First-principles data

We ran DFT-r2SCAN on Cd3Hg6S2Te8Zn in Cm and found that its ΔH_mix relative to Cd2Hg3STe4 (R3m) and Zn2Hg3STe4 (R3m) is -12.39 meV/atom.